Simulation summary

r2SCAN predicts that orthorhombic La₂CuInSe₅ in Pnma, No. 62 has an average electron effective mass of 0.37 m_e. r2SCAN predicts that tetragonal Y₂PSe in I4₁/amd, No. 141 has an ε″ (interband, 0.5 eV) of 6.1, an ε″ (interband, 0.75 eV) of 14, an ε″ (interband, 1 eV) of 5.6, an ε″ (interband, 1.25 eV) of 2.5, an ε″ (interband, 1.5 eV) of 1.4 and an ε″ (interband, 2 eV) of 0.71. r2SCAN+rVV10 predicts that monoclinic TlSbH₂F₈ in C2/m, No. 12 has a Bader partial charge averaged over Tl sites of 0.94 e, a Bader partial charge averaged over Sb sites of 3.40 e, a Bader partial charge averaged over H sites of 0.75 e and a Bader partial charge averaged over F sites of -0.73 e. r2SCAN gives trigonal LaMgGa₂Al₂ in P3̄m1, No. 164 a Ga–Al nearest-neighbor distance of 2.62 Å, a Mg–Al nearest-neighbor distance of 2.93 Å and a La–Ga nearest-neighbor distance of 3.29 Å. r2SCAN predicts that tetragonal Mg₅Rh₄Ir in P4/mmm, No. 123 has a plasma energy ħω_p of 7.03 eV, a vF,rms of 7.59 ×10⁵ m/s, a ρλ of 7.91 ×10⁻¹⁶ Ω m², a plasma frequency along the direction where it is lowest of 6.52 eV, a max. plasma freq. of 7.27 eV and a product of resistivity and electron mean free path along the most favourable axis of 7.27 ×10⁻¹⁶ Ω m². r2SCAN predicts that cubic LiYAuGa in F4̄3m, No. 216 has an electron effective mass mn* (density of states) of 2.2 m_e, a NC (300 K) of 8.2e+19 per cm³, an energy separation to the next conduction band of 2.18 eV, a hole effective mass of 0.29 m_e, a valence band DOS mass of 1.7 m_e and an effective valence band density of states (300 K) of 5.4e+19 per cm³. r2SCAN gives orthorhombic AuInGeSe₃ in Cmcm, No. 63 a calculated band gap Eg of 0.60 eV. r2SCAN+rVV10 predicts that trigonal KAgTcBr₆ in P3̄1c, No. 163 has a convex hull distance ΔE_hull of 56 meV/atom, a cohesive energy per atom of 3.02 eV/atom and a density ρ of 4.22 g/cm^3. r2SCAN gives trigonal BaPtIrO₆ in P312, No. 149 an average electron effective mass of 7.40 m_e. r2SCAN gives monoclinic Sr₂Ru₂BP₂ in C2/m, No. 12 a heat of formation of -0.88 eV/atom. r2SCAN predicts that trigonal AcAlMoO₆ in P312, No. 149 has a heat of formation of -2.96 eV/atom. r2SCAN predicts that Ag3AuSn6 in P21/c has a DOS(EF) (with SOC) of 0.42 per eV per atom. r2SCAN gives orthorhombic Ca₃AgSn in Cmcm, No. 63 an ε″ (interband, 0.5 eV) of 51, an ε″ (interband, 0.75 eV) of 29, an ε″ (interband, 1 eV) of 30, an ε″ (interband, 1.25 eV) of 26, an ε″ (interband, 1.5 eV) of 25 and an ε″ (interband, 2 eV) of 11. r2SCAN+rVV10 predicts that orthorhombic FrCuNpSe₃ in Cmcm, No. 63 has an E(VB) − E(VB−1) in the spin channel of the valence-band maximum of 0.01 eV. r2SCAN+rVV10 gives monoclinic K₂PaCl₄F₂ in C2/m, No. 12 a total magnetic moment per atom of 0.11 μB per atom. r2SCAN gives orthorhombic BaPt₂Al₃ in Cmcm, No. 63 a C11 of 139 GPa, a C12 of 88.0 GPa, a C13 of 43.5 GPa, a C22 of 175 GPa, a C23 of 66.7 GPa and a C33 of 264 GPa. r2SCAN predicts that orthorhombic MnPd₆Ga₅ in Cmmm, No. 65 has a Mn 3d projected DOS at the Fermi level (states/eV per Mn atom) of 0.27, a Pd 4d projected DOS at the Fermi level (states/eV per Pd atom) of 0.23, a Ga 4s projected DOS at the Fermi level (states/eV per Ga atom) of 0.095 and a Ga 4p projected DOS at the Fermi level (states/eV per Ga atom) of 0.31. r2SCAN predicts that triclinic Na₂AgZnF₈ in P1̄, No. 2 has an effective electron mass in the c direction of 28 m_e. r2SCAN gives rhombohedral CsRhF₆ in R3̄, No. 148 an electron effective mass mn* (density of states) of 17 m_e, a NC (300 K) of 1.8e+21 per cm³, an energy of the next same-spin conduction band above the lowest conduction band of 0.00 eV, a hole effective mass of 29 m_e, a valence band DOS mass of 19 m_e and an effective valence band density of states (300 K) of 2.1e+21 per cm³. r2SCAN gives monoclinic LaCuC in C2/m, No. 12 an ε″ (interband, 3 eV) of 8.0 and an ε″ (interband, 5 eV) of 5.5. r2SCAN predicts that ScFeNiSi2 in I-4m2 has a Fe–Si nearest-neighbor distance of 2.25 Å, a Ni–Si nearest-neighbor distance of 2.25 Å and a Sc–Si nearest-neighbor distance of 2.96 Å. r2SCAN predicts that rhombohedral LaPd₆B in R3̄m, No. 166 has a Pd–B nearest-neighbor distance of 2.06 Å and a La–Pd nearest-neighbor distance of 3.12 Å. r2SCAN predicts that LiGdPdSn in F-43m has a calculated band gap Eg of 0.36 eV. r2SCAN predicts that tetragonal Rh₅Zn₄Si in P4/mmm, No. 123 has a CIELAB lightness of 76, a CIE a* of 2, a color parameter b* of 2 and a colour coordinate C* (CIELAB) of 3.